Calculated properties

1. CoRh3As4P4 (space group P1): GGA-PBEsol formation energy from the elements -0.6 eV/atom
2. Ti₂B (space group C2/m): mBEEF formation energy from the elements -0.5 eV/atom
3. Mn4GaAl5 (space group C2/m), (100) surface, 11.8 Å film: TASK magnetization M 1.4 μ_B/atom
4. ordered In₀.₅Al₀.₅Sb (11-20) surface (space group R3m), 6.7 Å film: PBEsol+D3 (remark: doubtful: it includes the strain energy of another functional's geometry) surface energy σ 0.7 J m-2
5. ScAl₂CNO (space group R-3m): PBE0 calculated largest eigenvalue gap in the neighborhood of the Fermi level 1.721 eV, calculated energy gap between occupied and unoccupied states 1.721 eV
6. TiMo2Al (space group F-43m): GGA-PBEsol C44 92.01 GPa, polycrystalline Poisson's ratio ν (Hill average) 0.389
7. Ag₂Al (space group P2/m): r²SCAN volume 16 Å^3/atom
8. L12-ordered CoPt₃, Pt-site Ni, 1 in 24: r2SCAN+rVV10 (remark: doubtful: it includes the strain energy of another functional's geometry) ΔE_sub 0.1 eV